DFT results

With GGA-PBE, we obtain for HfIn in Pnma a computed bandgap of 0.0 eV.
With GGA-PBEsol, we obtain for Co$_{2}$NiCu in P2/m a DOS within ~0.4 eV of E$_{F}$ of 1.201 states/eV per atom, a spin polarization near the Fermi level of -65.67 % and a highest spin moment of any atom of 1.605 Bohr magnetons.
With PET-OMAD-S (machine-learned potential), we obtain for InGa$_{3}$As$_{2}$P$_{2}$ in Pm (periodic 2/2 multilayer) a volume per atom of 23 Å³/atom.
Calculations on HfGeZr$_{2}$O$_{8}$ in P1 (periodic 1/1 multilayer) with SevenNet-l3i5 (machine-learned potential) yield a volume per atom of 12 Å³/atom.
With PET-OMAD-S (machine-learned potential), we obtain for Li$_{2}$InAs in P4/mmm a formation enthalpy of -0.4 eV atom⁻¹.
Calculations on a sheet of MoSSe (two layers, parallel, S over a hollow) with HSEsol yield a computed bandgap of 1.4 eV.
Calculations on ordered HgTe$_{0.5}$Se$_{0.5}$ in P3m1 (periodic 4/4 multilayer) with PET-OMAD-S+D3(BJ) (machine-learned potential) yield a volume per atom of 31 Å³/atom.
Calculations on Ti$_{2}$V$_{2}$Si$_{3}$Pd in Pmmm with GGA-PBEsol yield a unit cell dimension a of 3.400 Å, a cell parameter along the b axis of 4.030 Å, a cell length c of 7.854 Å, a ρ of 5.993 g/cc, an average nearest-neighbor distance ⟨d$_{NN}$⟩ of 2.549 Å and an average distance from V to its 12 nearest neighbors of 2.683 Å.